Si(NCO)4 adsorbed on a full inhibitor layer of butanethiol (bound by BuSH → C4H9S* + ½ H2; 6.1 per nm²), less one molecule per cell, on clean Cu(111) surface (1.48 nm² of surface per supercell) was studied in rev-vdW-DF2//r2SCAN+rVV10 (remark: not checked against measurements), where its non-dissociative adsorption energy (negative if bound) equals -0.60 eV.